DFT results

We ran DFT-r2SCAN on Au1 Si1 Y1 [P6₃mc] and found that its lowest optical phonon at the zone centre (negative if imaginary) is 42.31 cm⁻¹.